Calculations on In4P3As (P3m1) with r2SCAN+D3(BJ)-ATM yield a conduction-band effective mass of 0.07 m_0.

Calculations on Ti at the Y position in Y3Fe4Si4 (I-42m, tetragonal) (1 in 9) with DFT-HSE06 yield a D(E) averaged from about 0.4 eV below to about 0.4 eV above E_F of 0.492 states/eV per atom.

With DFT-r2SCAN, we obtain for the (11-20) face of ordered Zr0.5Ti0.5As (P6_3mc, hexagonal) (9.2 Å film) an average nearest-neighbour interatomic distance of 2.523 angstrom, a film thickness measured between the outermost atomic centers of 7.921 angstrom and a minimum atomic pair distance r_min of 2.422 angstrom.

With DFT-r2SCAN, we obtain for Sb at the Pd position in TiPdGe (P-62m, hexagonal) (16.7% Sb) a D(E) averaged from about 0.4 eV below to about 0.4 eV above E_F of 0.678 states/eV per atom.

Calculations on Hf3Zn2Pb (P4/mmm, tetragonal) with HSE12s yield a computed band gap of 0.00 eV.

With MS0, we obtain for TiCo4Au (F-43m) (remark: doubtful) a D(E) averaged from about 0.4 eV below to about 0.4 eV above E_F of 0.833 states/eV per atom, a near-E_F spin polarization of -47.69 % and a largest local spin magnetic moment μ_spin of 1.621 Bohr magnetons.

With DFT (LDA), we obtain for As at the N position (site 3 of 3) in Ti4VC2N3 (R3m, rhombohedral) (1 in 12) (remark: doubtful: it includes the strain energy of another functional's geometry) a substitution energy of 4.92 eV.

With DFT-HSE06, we obtain for the (001) face of orthorhombic LaYO3 (8.8 Å film) a surface energy per unit area of 1.14 J m-2.

Calculations on Li3Al2GaO6 (C2/m, monoclinic) with SevenNet-0 (machine-learned potential) yield a formation energy of -2.50 eV atom⁻¹.

Calculations on Au4Al3 (I4/mmm, tetragonal) with DFT-r2SCAN yield a D(E) averaged from about 0.4 eV below to about 0.4 eV above E_F of 0.180 states/eV per atom.

With DFT-PBEsol, we obtain for B substituting for C in Cs2MnFeC6N6 (I4/mmm) (1 in 12) a D(E) averaged from about 0.4 eV below to about 0.4 eV above E_F of 0.230 states/eV per atom, a near-E_F spin polarization of -96.80 %, a total spin moment per cell of 3 Bohr magnetons and a largest local spin magnetic moment μ_spin of 1.282 Bohr magnetons.

With DFT-PBEsol, we obtain for MgCd3Hg2S6 (Cm, monoclinic) a computed largest energy gap near the Fermi level of 0.619 eV and a computed electronic gap between occupied and empty levels of 0.619 eV.

With r2SCAN+D4, we obtain for Se at the S position (site 1 of 3) in ordered GaTe0.25S0.75 (Cm, monoclinic) (1 in 12) a computed largest energy gap near the Fermi level of 1.530 eV and a computed electronic gap between occupied and empty levels of 1.530 eV.

Calculations on Sr3Zn3Ga (P-1, triclinic) with r2SCAN+SOC yield a D(E) averaged from about 0.4 eV below to about 0.4 eV above E_F of 0.624 states/eV per atom.

Calculations on Sb substituting for Si in NbNi9Si2 (P4/mmm) (1 in 8) with N12 yield a substitution energy of 1.20 eV.

With DFT (LDA), we obtain for the (11-20) surface of MgLaNi2P2 (P-3m1) (7.9 Å film) (remark: doubtful: it includes the strain energy of another functional's geometry) a surface energy per unit area of 1.31 J m-2.